Calculated properties

| Compound | Symmetry | System | Method | Result |
|---|---|---|---|---|
| MgHgGe2As4 | I-4 | uniaxial strain ∥ [001]: +2.4% | HSE06 hybrid DFT | calculated electronic band gap 0.65 eV |
| ordered Si0.5Ge0.25Sn0.25 | R3m | - | PET-OMAD-S (machine-learned potential) | volume per atom 23.9 Å^3/atom |
| La2ZnGa3Al4 | P-4m2 | - | r2SCAN+SOC | volume per atom 20.3 Å^3/atom |
| HgTl2SnI4 | C2/m | - | r2SCAN meta-GGA | conduction-band effective mass 0.32 m₀ |